{"formula": "wurtzite GaN", "sg": "P63mc", "case": "F on N's site next to Zn on Ga's site, charge +1, atom: F with 3 Ga at 2.12 to 2.18 Å and 1 Zn at 2.43 Å, part of the defect", "xc": "r2SCAN", "ground-state partial charge on fluorine from Bader analysis [e]": -0.82}
{"formula": "Ca-Ta co-doped Pbcn HfO2 (3.12 cat.% Ca, 6.25 cat.% Ta)", "case": "stress-free, Hf29Ta2CaO64 SQS supercell, one configuration", "xc": "PBEsol", "remark": "not checked against measurements", "calculated band-gap energy (counting any defect levels) [eV]": 4.22}
{"formula": "regular Al-O bond near the interface of Al2O3-covered Ge(001)", "case": "0.9 Å into the amorphous Al2O3 from interface 1, the upper (001) face of Ge against Al2O3, total charge 0, reaction: Al-O + H2O → Al-OH + H-O", "xc": "r2SCAN", "remark": "one path at one site in one model; an end point may not be fully relaxed; the end is hardly a minimum; the climb out of an intermediate well exceeds this barrier; more than one step, with one saddle converged; not checked against measurements", "reverse reaction barrier [eV]": 0.01}
{"formula": "second transition state in the aqueous cleavage of the Si-Si bond of SiH(SiH3)2-SiH3 (a cluster model of silicon) by OH⁻", "case": "no further explicit waters, etchant at 1 mol/L, associative path; at this point: Si-Si breaks", "xc": "B3LYP-D4/C-PCM", "distance between the central Si and the leaving Si [Å]": 2.736, "imaginary frequency magnitude [cm^-1]": 103}
{"formula": "CoCp2 adsorbed on chlorinated rutile TiO2(110), with 2.6 terminal Cl and 2.6 bridging Cl per nm²", "case": "adsorbed as the whole molecule, 0.87 per square nanometre", "xc": "HSE06-D3//r2SCAN+rVV10", "remark": "not checked against measurements; a self-trapped state could be lower; the gap nearly closes, so it's sensitive to the cell and method; depends on the slab's thickness", "energy of adsorption, negative when adsorption is favorable [eV]": -1.86}
{"formula": "polar orthorhombic (Pca21) Hf0.5Zr0.5O2", "case": "(101) film at +3% biaxial strain, one quasi-random Hf16Zr16O64 cell, uniform polarization reversal with the polar and spacer layers swapping roles", "xc": "r2SCAN+rVV10", "remark": "the band's highest image may be no saddle; another path to the same state is lower", "V_TS per cation [Å³]": 36.61, "calculated band-gap energy (at the transition state) [eV]": 5.07}
{"formula": "fluorinated (0001)-oriented α-phase Al2O3 with 15.3 bridging F nm⁻², loaded with 4.4 HF nm⁻²", "case": "lateral cell area of 1.37 nm²", "xc": "r2SCAN+rVV10", "remark": "a rebuilt layer, which a real surface needn't reach; from a provisional projection", "initial-state average ICOHP of the back bonds to Al left unbroken, for surface O that gains 1 added H neighbours [eV]": -4.57, "back-bond strength as mean ICOHP after modification, intact O–Al bonds of surface O bonded to 1 added H [eV]": -4.40}
{"formula": "slab model of the monoclinic HfO2 (100) surface (P21/c, free-standing, 6 cation layers)", "case": "oxygen replaced with nitrogen on both faces, 1 × (3 out, 2 in) per face per 27 Å² cell", "xc": "r2SCAN+rVV10", "remark": "not checked against measurements", "tensile surface stress along the 5.18 Å in-plane lattice vector (compression negative) [N/m]": -3.39, "tension-positive surface stress at right angles to the cell's 5.18 Å side [N/m]": -2.99, "unsigned shear surface stress along the cell's 5.18 Å side [N/m]": 3.03}
{"formula": "amorphous InGaZnO_x (In/Ga/Zn molar ratio 10/1/1)", "case": "O atom (bonded to 3 In and 1 Ga; to 4 In without the defect; 2.27 Å from the defect) at an O vacancy holding two H (charge 0; as two H on metals; the missing O was bonded to 2 Ga and 1 Zn; nearest metals Ga at 1.6 Å, Ga at 2.1 Å, Zn at 2.1 Å, Ga at 3.2 Å and In at 3.5 Å)", "xc": "r2SCAN", "remark": "not checked against measurements; a learned potential made the glass; includes a lasting rearrangement of the glass; with the core hole its sign may differ", "initial-state O 1s core-level binding energy shift relative to the O average in the defect-free film [eV]": -0.10, "initial-state contribution to the O 1s binding energy shift, referenced to the same atom with no defect present [eV]": 0.14}
{"formula": "reaction Ti(CH3)2(Cp)* → Ti(CH3)2* + (Cp)* on Si/Ti-terminated Ti5Si3(0001)", "xc": "harmonic transition-state theory on rev-vdW-DF2", "remark": "this method missed its lab check on barriers; the program warned about an electronic state; the saddle has no imaginary mode on a rigid slab; the barrier may be far too high, as the path may not begin at the reactant's lowest pose; an earlier saddle may be higher", "log₁₀ of the forward rate constant k_f (s⁻¹) at 200 °C": 7.2, "log₁₀ of the forward rate constant k_f (s⁻¹) at 300 °C": 8.3, "log₁₀ of the forward rate constant k_f (s⁻¹) at 400 °C": 9.0, "base-10 logarithm of the per-site reverse rate constant in s⁻¹ at 300 °C and unit coverages": 7.4}
{"formula": "hydroxylated (0001) slab of hexagonal La2O3 (OH coverage: 10.0 nm⁻²)", "case": "C atom (in C3H7AlO; bonded to 3 H and C; one of 2 alike) of the adsorbed product of the step O-H* + O-AlMe(OiPr)* → (O)2Al(OiPr)* + CH4 (earlier: AlMe2(OiPr) monomer binds at O-H and loses Me as CH4), 0.83 nm⁻² coverage", "xc": "HSE06 ΔSCF on r2SCAN+rVV10 geometries", "remark": "not checked against measurements; one of several forms of this termination; the surface is metastable, as it has a lower form; the product may have lower forms; a little less sure, as it converged slowly", "chemical shift of the C 1s binding energy against C with 3 H and one C as neighbours in the free AlMe2(OiPr) molecule [eV]": -1.10}
{"formula": "IrO2", "sg": "P42/mnm", "case": "N trapped at a vacancy of Ir, N next to 1 O, host O displaced off the lattice sites", "xc": "r2SCAN", "remark": "rough, from a coarse k-mesh", "defect relaxation volume [Å³]": 1.3}